Calculated properties

Ni2PdPtSi2 (P4mm) (1 + 1 superlattice) was studied in r²SCAN, where its calculated density equals 10.43 g/cc, its mean NN distance equals 2.320 Å, its lattice parameter a equals 3.544 Å, its c equals 6.025 Å, its average bond length from Pd to its 13 closest atoms equals 2.775 Å and its average bond length from Pt to its 13 closest atoms equals 2.773 Å.
Hf1 Nb2 (Cmcm, orthorhombic) was studied in BLYP, where its calculated band gap equals 0.00 eV.